DFT results

We ran PBEsol on r²SCAN+rVV10 geometries on a rutile TiO₂ supercell (8 formula units) containing 1 oxygen vacancy and 1 Mg substituting for Ti (most stable structure found, P1 symmetry, (110) film epitaxially constrained to RuO₂, axes referred to ideal rutile with a ≤ b) (remark: not checked against measurements; for one orientation of the dopants) and found that its mean Born effective charge Z*aa of Mg is 2.36 e, its average Born dynamical charge of Mg along b is 2.38 e, its Born effective charge along c averaged over all Mg ions is 2.33 e, its mean Born effective charge Z*aa of Ti is 5.65 e, its average Born dynamical charge of Ti along b is 5.70 e and its Born effective charge along c averaged over all Ti ions is 6.28 e. We ran PBEsol on r²SCAN+rVV10 geometries on a (001)-oriented rock-salt MgO/BeO superlattice (2 and 1 cation planes in turn, stress-free, space group Cc, pseudocubic axes a ≤ b) (remark: not checked against measurements; the rock-salt cell is probably only metastable; functionals give different forms of the rock-salt cell; functionals give different space groups) and found that its mean Born effective charge Z*aa of Mg is 1.98 e, its average Born dynamical charge of Mg along b is 1.99 e, its Born effective charge along c averaged over all Mg ions is 1.93 e, its mean Born effective charge Z*aa of Be is 1.68 e, its average Born dynamical charge of Be along b is 1.88 e and its Born effective charge along c averaged over all Be ions is 2.01 e. When rocksalt-structured MgO ((111) layer biaxially strained by +1%, R3̄m space group, pseudocubic axes a, b, c sorted from shortest to longest) is calculated with PBEsol on r²SCAN+rVV10 geometries (remark: not checked against measurements), the mean Born effective charge Z*aa of Mg is 1.97 e, the average Born dynamical charge of Mg along b is 1.97 e, the Born effective charge along c averaged over all Mg ions is 1.97 e, the mean Born effective charge Z*aa of O is -1.97 e, the average Born dynamical charge of O along b is -1.97 e and the Born effective charge along c averaged over all O ions is -1.97 e. When Be-doped rock-salt MgO (1 Be replacing Mg in 16 formula units) (coherent (001) layer, biaxial misfit strain um = -1%, Cm phase, pseudo-cubic axes ordered a ≤ b) is calculated with PBEsol on r²SCAN+rVV10 geometries (remark: not checked against measurements), the mean Born effective charge Z*aa of Mg is 1.95 e, the average Born dynamical charge of Mg along b is 1.95 e, the Born effective charge along c averaged over all Mg ions is 1.97 e, the mean Born effective charge Z*aa of Be is 2.08 e, the average Born dynamical charge of Be along b is 2.08 e and the Born effective charge along c averaged over all Be ions is 2.03 e.